Crystal, Case, Theory, Remark, Result
"Ca/Sn co-doped zinc-blende GaN (12.5% Ca and 12.5% Sn, as fractions of cation sites)", "0 GPa, Ga36Ca6Sn6N48 quasirandom supercell, single configuration", r2SCAN, not checked against measurements, lattice constant a 4.645 Å
wurtzite-structure ZnS with 25% of its cation sites occupied by Ca, "0 GPa, Zn36Ca12S48 quasirandom supercell, single configuration", HSE06, not checked against measurements, lattice constant a 4.015 Å; lattice constant c 6.357 Å
polar orthorhombic (Pca21) ZrO2 with La on 3.12% of the cation sites and H on 1.56% of the anion sites, "stress-free, one quasi-random Zr31LaO63H cell", PBEsol, not checked against measurements, lattice constant a 5.267 Å; lattice constant b 5.067 Å; lattice constant c 5.089 Å
"Zn-Zr co-doped h-BN-like AlN (8.33% Zn, 8.33% Zr of cation sites), constrained to be planar", "film constrained in plane to the (0001) net of the wurtzite phase, equibiaxial strain 0%, alloy modeled by one Al40Zn4Zr4N48 SQS", PBEsol, not checked against measurements, lattice constant a 3.171 Å; lattice constant c 4.535 Å
"vacancy-compensated Hf-doped AlN in the layered hexagonal phase, kept flat, with 6.25% Hf and 2.08% vacancies per cation site", "film constrained in plane to the (0001) net of the wurtzite phase, equibiaxial strain 0%, alloy modeled by one Al44Hf3N48 SQS", r2SCAN+rVV10, not checked against measurements, lattice constant a 3.138 Å; lattice constant c 4.486 Å
perovskite-phase CaTiO3 with Sr occupying 2 of the Ca sites and Hf occupying 2 of the Ti sites in 8 formula units, "a single unstressed quasirandom cell of Cc symmetry, pseudocubic lattice parameters a ≤ b ≤ c", LDA, not checked against measurements, lattice constant a 3.825 Å; lattice constant b 3.825 Å; lattice constant c 3.884 Å; volume per formula unit 56.84 Å³
PbTiO3 (perovskite), "(110) epilayer, in-plane strain ε∥ = -2%, space group Pm, pseudocubic a ≤ b", LDA, not checked against measurements; one mode may be slightly unstable, lattice constant a 3.905 Å; lattice constant b 3.934 Å; lattice constant c 3.844 Å; volume per formula unit 59.02 Å³; mean bond angle at the anions that join octahedra 168.7 degrees; largest deviation of a cell angle from 90° 2.2 degrees
NaCl-type ZnS with Ca substituting 50% of the cations, "0 GPa, Zn24Ca24S48 quasirandom supercell, single configuration", LDA, not checked against measurements, lattice constant a 5.341 Å
polar orthorhombic (Pca21) Hf0.5Zr0.5O2 with Ba on 6.25% of the cation sites and compensating vacancies on 3.12% of the O sites, "(001) film at 0% biaxial strain, one quasi-random Hf15Zr15Ba2O62 cell", PBEsol, not checked against measurements, lattice constant a 5.286 Å; lattice constant b 5.033 Å; lattice constant c 5.115 Å
"Sr/Si co-doped zinc-blende AlN (4.17% Sr and 4.17% Si, as fractions of cation sites)", "0 GPa, Al44Sr2Si2N48 quasirandom supercell, single configuration", r2SCAN+rVV10, not checked against measurements, lattice constant a 4.403 Å
"Ga-Y co-doped h-BN-like AlN (4.17% Ga, 4.17% Y of cation sites), constrained to be planar", "0 GPa, Al44Ga2Y2N48 quasirandom supercell, single configuration", LDA, not checked against measurements, lattice constant a 3.308 Å; lattice constant c 4.168 Å
polar orthorhombic (Pca21) ZrO2 with Gd on 12.5% of the cation sites and compensating vacancies on 3.12% of the O sites, "(001) film at +2% biaxial strain, one quasi-random Zr28Gd4O62 cell", r2SCAN+rVV10, not checked against measurements; a more distorted form of the stress-free polar phase is lower, lattice constant a 5.399 Å; lattice constant b 5.212 Å; lattice constant c 5.101 Å
layered hexagonal (held flat) GaN with Sr on 4.17% of the cation sites and Ge on 4.17% of the cation sites, "stress-free, one quasi-random Ga44Sr2Ge2N48 cell", r2SCAN+rVV10, not checked against measurements, lattice constant a 3.342 Å; lattice constant c 4.707 Å
"vacancy-compensated In-doped ZnO in the layered hexagonal phase, kept flat, with 12.5% In and 6.25% vacancies per cation site", "0 GPa, Zn39In6O48 quasirandom supercell, single configuration", r2SCAN+rVV10, not checked against measurements, lattice constant a 3.440 Å; lattice constant c 4.515 Å
"cubic rocksalt (B1) GaN with magnesium and tantalum substituting 16.7% and 8.33% of the cations, respectively", "0 GPa, Ga36Mg8Ta4N48 quasirandom supercell, single configuration", r2SCAN+rVV10, not checked against measurements, lattice constant a 4.258 Å
periodic stack of TiO2 and SiO2 (101) layers sharing one rutile lattice, "P21/c phase, 3/1 stacking of cation planes, no applied stress, in the undistorted rutile frame", LDA, not checked against measurements, lattice constant a 4.441 Å; lattice constant b 4.447 Å; lattice constant c 2.878 Å; volume per formula unit 28.42 Å³; largest deviation of a cell angle from 90° 0.5 degrees
layered hexagonal (held flat) GaN with Zn on 37.5% of the cation sites and Mo on 12.5% of the cation sites, "stress-free, one quasi-random Ga24Zn18Mo6N48 cell", PBEsol, not checked against measurements; an electronic state is unsure, lattice constant a 3.338 Å; lattice constant c 4.754 Å
a (110) superlattice of perovskite SrTiO3 and CaTiO3, "1 and 3 cation planes in turn, stress-free, space group Pcc2, pseudocubic axes a ≤ b", PBEsol, not checked against measurements, lattice constant a 3.818 Å; lattice constant b 3.818 Å; lattice constant c 3.877 Å; volume per formula unit 56.51 Å³; mean bond angle at the anions that join octahedra 156.9 degrees; largest deviation of a cell angle from 90° 0.1 degrees
perovskite-phase CaTiO3 with Na occupying 4 of the Ca sites and Ta occupying 4 of the Ti sites in 8 formula units, "single SQS, zero stress, space group P1, pseudocubic axes with a ≤ b ≤ c", PBEsol, not checked against measurements, lattice constant a 3.840 Å; lattice constant b 3.852 Å; lattice constant c 3.859 Å; volume per formula unit 57.07 Å³
"La/Al co-substituted Sr5Ti4O13 (Ruddlesden-Popper phase, 2 La replacing Sr and 2 Al replacing Ti in 2 f.u.)", "most stable configuration found, zero-stress relaxation, SG P-1, axes a ≤ b as in the ideal Ruddlesden-Popper cell", r2SCAN+rVV10, not checked against measurements; its symmetry isn't settled, lattice constant a 3.863 Å; lattice constant b 3.863 Å; lattice constant c 35.697 Å; volume per formula unit 266.41 Å³; mean bond angle at the anions that join octahedra 175.6 degrees
"La/Sc co-substituted Sr4Ti3O10 (Ruddlesden-Popper phase, 2 La replacing Sr and 2 Sc replacing Ti in 2 f.u.)", "lowest-energy arrangement found, stress-free, space group P1, axes of the ideal Ruddlesden-Popper cell with a ≤ b", r2SCAN+rVV10, not checked against measurements; the Ruddlesden-Popper cell can't hold tilts that may lower it, lattice constant a 3.920 Å; lattice constant b 3.924 Å; lattice constant c 28.575 Å; volume per formula unit 219.79 Å³; mean bond angle at the anions that join octahedra 164.6 degrees; largest deviation of a cell angle from 90° 0.2 degrees
rocksalt-structured ZnO with substitutional Y (12.5% of cation sites) and charge-compensating cation vacancies (6.25% of cation sites), "0 GPa, Zn39Y6O48 quasirandom supercell, single configuration", PBEsol, not checked against measurements, lattice constant a 4.347 Å
Pca2₁ HfO2 with Ca on 3.12% and W on 3.12% of the cation sites, "0 GPa, Hf30CaWO64 quasirandom supercell, single configuration", PBEsol, not checked against measurements, lattice constant a 5.233 Å; lattice constant b 5.022 Å; lattice constant c 5.049 Å
wurtzite-structure Zn0.67Mg0.33O with 16.7% of its cation sites occupied by Ca, "0 GPa, Zn24Mg16Ca8O48 quasirandom supercell, single configuration", r2SCAN+rVV10, not checked against measurements, lattice constant a 3.343 Å; lattice constant c 5.143 Å